First-principles data

orthorhombic Hf0.5Zr0.5O2(100) on amorphous Al2O3, Al atom (bonded to 6 O at 1.88 to 2.13 Å; 4.5 Å into the amorphous Al2O3 from the interface) in a stack by r²SCAN ΔSCF on HSE06 geometries (remark: atoms' shifts narrowly missed their lab check; one small model of the interface; the alloy is an ordered stand-in; the frozen core made Al's shifts 12% off in test molecules) -> Al 2p core-electron binding energy shift (ΔCEBE), with the a-Al2O3 interior average set to zero 0.55 eV